Computed values

formula	symmetry	method	B_0 [GPa]
Ba4Ti2Nb4O13	No. 42	r²SCAN	141